{"compound": "Zr2TaMoC4", "space_group": "P1", "system": "Nb substituting for Ta, 1 in 4", "method": "MS0", "remark": "doubtful: it includes the strain energy of another functional's geometry", "substitutional energy [eV]": -0.04}